DFT results

Q: What does ωB97M-V//ωB97X-D3(BJ) give for gaseous RuCp(SiH3)(CO)⁺ (cation of: carbonyl(cyclopentadienyl)(silyl)ruthenium)?
A: The multiplicity of the electronic ground state is 2.

Task: estimate the HSE06 on r2SCAN geometries result for an H atom (neighbours Ga at 1.67 Å (which has 3 O), In at 1.88 Å (5 O); nearest O at 2.53 and 2.56 Å; H at 2.20 Å) at an O vacancy holding two H (charge 0; as two H on metals; the missing O was bonded to 1 In, 1 Ga and 2 Zn; nearest metals Ga at 1.8 Å, Zn at 2.0 Å, In at 2.2 Å, Zn at 2.3 Å and In at 3.6 Å) in amorphous phase of InGaZnO4 (270 K/ps quench) (remark: such values missed their lab check, which had only other elements; a learned potential made the glass).
Answer: nuclear quadrupole coupling constant C_Q of ²H 0.091 MHz and electric-field-gradient (EFG) asymmetry η 0.01

Task: estimate the r2SCAN+rVV10 result for a free-standing (111) slab of nonpolar orthorhombic (Pbcn) ZrO2 with 5 cation layers (indexed in a 5.0 × 5.6 × 5.2 Å basis, double-sided H2O adsorption, 2 per side per 48 Å² cell) (remark: not checked against measurements; the Pbcn crystal isn't quite a minimum; it may have no barrier to the lower form; only metastable).
Answer: mean d(M–OH) for surface OH bonded to 2 cations 2.16 Å, mean net Bader charge of OH bridging 2 cations at the surface -0.69 e, mean metal–ligand bond length of surface H2O species attached to 1 metal centre 2.26 Å and mean Bader charge of surface μ_1-H2O 0.01 e

Q: What does HSE06 on r2SCAN geometries give for a Ga atom (bonded to 4 O; 3.59 Å from the defect) at an O vacancy holding two H (charge 0; as two H on metals; the missing O was bonded to 3 Ga; nearest metals Ga at 2.0 Å, Ga at 2.0 Å, Ga at 2.5 Å, Ga at 3.2 Å and Ga at 3.6 Å) in amorphous In-Ga-O with In:Ga = 1:5 (remark: such values missed their lab check; a learned potential made the glass)?
A: The ⁷¹Ga NMR quadrupolar coupling parameter C_Q is 23.4 MHz.

Task: estimate the ωB97M-V//ωB97X-D3(BJ) result for the formation of BI2⁺ by gas-phase elimination of atomic Br from the rearranged molecular ion BBrI2⁺ (remark: not checked against measurements).
Answer: ΔE_diss(0 K) 1.60 eV

Task: estimate the r2SCAN-D4//ωB97X-D3(BJ) result for the gas-phase dissociative ionization e⁻ + AlH3(thf) → AlH3⁺ + THF + 2 e⁻ (thf: tetrahydrofuran) (remark: not checked against measurements).
Answer: reaction threshold energy from thermochemistry at 0 K 11.26 eV

Task: estimate the RPBE result for substitutional Ni on the Al sublattice paired with a single Al vacancy in Ni5Al3 (Cmmm) (with lattice parameters ordered a < b) (remark: the same calculation in r2SCAN missed its lab check on diffusion in compounds; a lower form of the defect may exist).
Answer: effective energy of formation of the defect at 300 °C, stoichiometric crystal 1.79 eV

Q: What does transition-state theory on optB88-vdW//r2SCAN+rVV10 give for the reaction PCl3 → PCl2(HO)* + Cl* (in which its P-Cl bond parts, with what it took from the surface in brackets) on amorphous Al2O3 with 7.2 OH/nm² (at a gas pressure of 10 Pa, in a 1.11 nm² simulation cell) (remark: r2SCAN+rVV10 missed its lab check on sticking probabilities; includes a surface proton's move; no saddle was found; one patch of a glass that a learned potential made; the slab has a lower form)?
A: The log10 of the gross forward rate per site in s⁻¹ at 250 °C, not corrected for the reverse reaction is 4.3.

Q: What does transition-state theory on CCSD(T)//PBE0-D3(BJ) give for the gas-phase reaction Sn(OEt)4 → Sn(OH)(OEt)3 + C2H4 (remark: not checked against measurements)?
A: The log10[k∞(200 °C)/s⁻¹] is -14.2, the log10[k∞(300 °C)/s⁻¹] is -9.2 and the log10[k∞(400 °C)/s⁻¹] is -5.7.

Task: estimate the PBEsol ΔSCF on r2SCAN+rVV10 geometries result for a Hf atom (in C8H25HfN4; bonded to 4 N, and to O of the surface) of reacted Hf(NMe2)4 (turned into C8H25HfN4 (with H from the slab, on O)) on β-Si3N4(0001) with 6.0 OH and 6.0 NH per nm² (coverage 0.67 per nm²) (remark: its lab check passed, but had no case like this; the surface is metastable, as it has a lower form; its calibration, in a metal, may not carry over; other products may be lower; less sure for a transition metal in a compound).
Answer: Hf 4f7/2 XPS binding energy referred to the vacuum level of the surface before adsorption and calibrated to a single measured peak 20.33 eV

Task: estimate the PBEsol result for delta-AuSn.
Answer: unit-cell edge length a 4.3328 Å and lattice constant c 5.552 Å
Experimentally, AuSn (P63/mmc) has a = 4.31, c = 5.5 Å (NiAs type, composition may deviate from nominal).

Task: estimate the harmonic transition-state theory on optB88-vdW//rev-vdW-DF2 result for cleavage of hydrogen from surface-bound CHCHCHCCH, with CHCCHCHC and H both staying adsorbed, on NbSi2(10-12) terminated by silicon (remark: the same calculation in rev-vdW-DF2 missed its lab check on barriers).
Answer: decadic logarithm of the forward rate coefficient in s⁻¹ at 200 °C 4.2, decadic logarithm of the forward rate coefficient in s⁻¹ at 300 °C 5.8, decadic logarithm of the forward rate coefficient in s⁻¹ at 400 °C 6.9 and lg(k_rev/s⁻¹) at 300 °C, site-normalised, unit coverages 6.0

Q: What does r2SCAN with half a core hole give for an O atom (neighbours Ga at 1.88 Å (which has 4 O), Ga at 1.91 Å (4 O), Ga at 2.10 Å (5 O), Zn at 2.13 Å (5 O)) in non-crystalline In–Ga–Zn oxide with [In]:[Ga]:[Zn] = 1:3:2 (non-defective cell, melt-quench realization 4, spectrum broadened by 1 eV, photon energies calibrated using the experimental ZnO peak) (remark: such values missed their lab check; a learned potential made the glass)?
A: The O K-edge onset energy (σ = 0.25 Mb) is 533.09 eV, the normalized first moment of the O K-edge XAS spectrum over 528–548 eV is 539.21 eV, the location of the 1st of 2 maxima in the O K-edge absorption cross-section is 535.3 eV and the O K-edge photoabsorption peak location (no. 2 of 2) is 539.3 eV.

Task: estimate the B2GP-PLYP-D3(BJ)//ωB97X-D3(BJ) result for the gas-phase dissociative electron attachment e⁻ + GaF3(SMe2) → GaF2(SMe2) + F⁻ (remark: not checked against measurements).
Answer: reaction threshold energy from thermochemistry at 0 K 2.20 eV

Q: What does DD-PBE0 on HSE06 geometries give for the In(Si)-Ga(Si) associate in diamond cubic silicon (Fd-3m) (charge -1, spin 1/2, about C3v symmetry, nucleus: Si with 3 Si at 2.33 to 2.34 Å and 1 In at 2.52 Å, 4.2 Å from the atom with the most spin, mean of 3 alike) (remark: the isotropic part lacks core polarization)?
A: The ²⁹Si Fermi contact term is -5.98 MHz and the ²⁹Si anisotropic hyperfine parameter b (with A∥ = a + 2b) is -3.33 MHz.

Q: What does PBEsol on HSE06 geometries give for O on C's site next to P on Si's site in 4H-SiC (P63mc) (4H polytype, charge +2, spin 1/2, on the hexagonal site of C and the quasi-cubic site of Si, about Cs symmetry, nucleus: Si with 4 C at 1.87 to 1.91 Å, 2.91 Å from the atom with the most spin) (remark: the isotropic part lacks core polarization)?
A: The ²⁹Si Fermi contact term is -30.0 MHz and the ²⁹Si anisotropic hyperfine parameter b (with A∥ = a + 2b) is -3.68 MHz.

Task: estimate the r2SCAN ΔSCF on r2SCAN+rVV10 geometries result for a C atom (in C4H10AlO; bonded to 3 H and C; one of 2 alike) of reacted AlMe2(OiPr) (split into C4H10AlO (on O) and CH3 (on Si)) on amorphous SiO2 with 4.1 OH groups/nm² (surface coverage 0.69 nm⁻²) (remark: its lab check passed, but had no case like this; one small patch, and a learned potential made the glass; the surface is metastable, as it has a lower form; other products may be lower).
Answer: C 1s XPS binding energy referred to the vacuum level of the surface before adsorption and calibrated to a single measured peak 290.31 eV

Q: What does CCSD(T)//ωB97X-D3(BJ) give for the Mg(NCO) + NCO dissociation channel of the isolated Mg(NCO)2 molecule (remark: not checked against measurements)?
A: The bond strength (BDE, 0 K) is 4.82 eV.

Task: estimate the r2SCAN+rVV10 result for a free-standing fluorite-type CeO2 (Fm-3m) nanosheet with (110) faces and 8 cation layers (H2O uptake: 6 per 42 Å² per face) (remark: not checked against measurements).
Answer: (d_1,2 − d_bulk)/d_bulk for cation planes numbered from the surface (mean over both sides of the slab) 2.8 %, (d_2,3 − d_bulk)/d_bulk for cation planes numbered from the surface (mean over both sides of the slab) -1.5 %, (d_3,4 − d_bulk)/d_bulk for cation planes numbered from the surface (mean over both sides of the slab) 0.8 % and (d_4,5 − d_bulk)/d_bulk for cation planes numbered from the surface (mean over both sides of the slab) -0.5 %

Q: What does rev-vdW-DF2 give for the reaction Mo((CH3)3CN)2Cl* → Mo((CH3)3CN)Cl* + (CH3)3CN* on Mo(110) (remark: the saddle has no imaginary mode on a rigid slab)?
A: The Mo-N bond length in the transition state (breaking bond) is 2.67 Å, the total net Bader charge of the adsorbed species in the TS geometry is -2.00 e and the ZPVE correction to the forward barrier height is -0.02 eV.

Task: estimate the r2SCAN+rVV10 result for Ge-doped polar orthorhombic Hf0.5Zr0.5O2 (Pca2₁) with Ge on 6.25% of cation sites (film orientation (001), +1% biaxial strain, Hf15Zr15Ge2O64 simulation cell, one quasi-random structure) (remark: not checked against measurements).
Answer: mean static k value at fixed strain 25.7, clamped out-of-plane dielectric constant of the film (static) 27.8, average high-frequency dielectric constant ε_∞ 4.83, ε_a at fixed strain (static, long axis) 19.9, static dielectric tensor component ε_22 at constant strain 29.5 and static dielectric constant parallel to the polarization axis c at constant strain 27.8

Q: What does scalar-relativistic Hartree-Fock give for a neutral C atom interacting with a neutral Hf atom in vacuum (collision: head-on, energy: CM frame, electronic state: lowest found) (remark: not checked against measurements)?
A: The distance of closest approach at 300 eV is 0.637 Å, the distance of closest approach at 1000 eV is 0.4355 Å and the distance of closest approach at 3000 eV is 0.2888 Å.

Task: estimate the HSE06 result for the Tc(C) defect in diamond (carbon) (ground-state structure at each charge state q).
Answer: thermodynamic transition level ε(+1/0) relative to the valence band maximum at a hydrostatic volumetric strain of -1.5% 1.187 eV, thermodynamic transition level ε(+1/0) relative to the valence band maximum at a hydrostatic volumetric strain of +1.5% 1.193 eV, charge transition level ε(+1/0) relative to the VBM at -2% biaxial strain in the (001) plane, most favorable defect orientation 0.942 eV, charge transition level ε(+1/0) relative to the VBM at +2% biaxial strain in the (001) plane, most favorable defect orientation 0.897 eV, defect level E(+1/0) − E_v in the most stable orientation, uniaxially stressed along [110] to -1% strain 1.112 eV and defect level E(+1/0) − E_v in the most stable orientation, uniaxially stressed along [110] to +1% strain 1.120 eV

Task: estimate the r2SCAN result for a freestanding 0.92-nm-thick (111)-oriented thin film of titanium aluminide (P4/mmm) (4 atomic layers thick, indices refer to the four-atom unit cell) (remark: magnetic here, unlike the bulk, perhaps spuriously).
Answer: relaxed interlayer spacing d_1,2 (layers numbered from the top) 2.305 Å, relaxed interlayer spacing d_2,3 (layers numbered from the top) 2.321 Å and relaxed interlayer spacing d_3,4 (layers numbered from the top) 2.305 Å

Task: estimate the binary-encounter-Bethe (BEB) theory on Hartree-Fock orbitals with an ωB97M-V threshold result for gaseous SiH3(NEt2) (name: (diethylamino)silane) (remark: not checked against measurements).
Answer: ⟨σ_ion v⟩ for Maxwellian electrons at kT_e = 2 eV 4.3e-16 m³/s, ⟨σ_ion v⟩ for Maxwellian electrons at kT_e = 3 eV 3.2e-15 m³/s, ⟨σ_ion v⟩ for Maxwellian electrons at kT_e = 5 eV 2.1e-14 m³/s and ⟨σ_ion v⟩ for Maxwellian electrons at kT_e = 10 eV 1.1e-13 m³/s

Q: What does ωB97M-V//ωB97X-D3(BJ) give for SiH3O⁻ formation from (SiH3)2O by gas-phase DEA with loss of neutral SiH3 (remark: not checked against measurements)?
A: The reaction threshold energy from thermochemistry at 0 K is 2.31 eV.

Q: What does HISS give for N_O with added H near the a-HfO2/a-InGaZn4O7 interface (0.5 Å from interface 1 on the amorphous InGaZn4O7 side) (remark: one site in one model; shallow levels aren't counted; the passivant doesn't stay bonded at the defect; a nearby site is lower; a lower state of another sort isn't counted; includes a wider rearrangement of the stack; its depth differs with its charge)?
A: The stable charge state at the a-InGaZn4O7 VBM is 4 e and the equilibrium defect charge in the n-type limit, E_F = E_C of amorphous InGaZn4O7 is 0.00 e.

Task: estimate the r2SCAN result for an In atom (neighbours O at 2.06, 2.08, 2.14 and 2.26 Å; nearest metal Zn at 2.99 Å; 3.03 Å from the defect) with the most spin in its sphere at an O vacancy holding one H (charge 0; as H on metal; the missing O was bonded to 1 In and 2 Zn; nearest metals Zn at 1.8 Å, Zn at 2.2 Å, Zn at 2.8 Å, In at 3.0 Å and Zn at 3.3 Å) in non-crystalline In–Ga–Zn oxide with [In]:[Ga]:[Zn] = 1:1:2 (remark: not checked against measurements; a learned potential made the glass; it may ionize in a larger cell; this method's Ga and In couplings were 30 to 70% too small in two measured radicals; the isotropic part lacks core polarization; this form is never the stable one in HSE06).
Answer: isotropic ¹¹⁵In HFCC 2489 MHz, ¹¹⁵In hyperfine coupling tensor principal component (smallest in magnitude) 2422 MHz, second-strongest principal hyperfine coupling to the indium-115 nucleus 2428 MHz and ¹¹⁵In hyperfine coupling tensor principal component (largest in magnitude) 2617 MHz

Q: What does transition-state theory on optB88-vdW//r2SCAN+rVV10 give for the reaction Ru(EtCp)2 → C14H17Ru* + H* (by C-H scission; Ru(EtCp)2 = bis(ethylcyclopentadienyl)ruthenium) at a full inhibitor layer of pivalic acid (bound by tBuCOOH → C5H9O2* + ½ H2; 3.8 per nm²), less one molecule per cell, on clean ruthenium (0001) surface (at a gas pressure of 10 Pa, in a 1.57 nm² simulation cell) (remark: not checked against measurements; a higher saddle may lie on the way; an unconfirmed saddle; the inhibitors move aside, over an unknown barrier; with estimated vibrations)?
A: The k_B T² d ln k/dT for the reaction from the adsorbed state at 250 °C is 0.80 eV, the base-10 logarithm of the unimolecular rate constant from the adsorbed state in s⁻¹ at 250 °C is 5.1, the common logarithm of the rate coefficient for the reverse process (per second) at 250 °C is 7.3 and the log10 of the reactive sticking coefficient at 250 °C is -6.4.

Task: estimate the HSE06 (relaxed in HSE06) result for an O vacancy holding one H in amorphous In-Ga-Zn oxide (In:Ga:Zn = 3:1:1) (Fermi level at the conduction band minimum, against ½O2 and ½H2) (remark: a learned potential made the glass; not checked against measurements; some of its traps are shallow in r2SCAN, and may ionise in a larger cell).
Answer: site-to-site variation (standard deviation) of ΔH_f for the defect with charge -1 0.66 eV

Q: What does PBEsol (partly with r2SCAN force constants) + T-matrix give for the B(Ga) defect in wurtzite gallium nitride (P63mc) (neutral charge state) (remark: not checked against measurements; from a small supercell, whose images affect the defect strongly)?
A: The phonon frequency at the scattering resonance is 7.4 THz.

Task: estimate the HSE06 on r2SCAN geometries result for an In atom (bonded to 5 O at 2.09 to 2.31 Å) in non-crystalline In–Ga–Zn oxide with [In]:[Ga]:[Zn] = 2:1:2 (defect-free, melt-quenched sample 4) (remark: such values missed their lab check, which had only other elements; a learned potential made the glass).
Answer: ¹¹⁵In quadrupolar coupling constant C_Q 181 MHz